Simulation summary

- tetragonal LaZnPO (P4/nmm, No. 129): r2SCAN+rVV10 mean atomic volume 17.9 Å3/atom
- tetragonal SrCa$_2$Mn$_2$O$_7$ (I4/mmm, No. 139): r²SCAN mean atomic volume 11.3 Å3/atom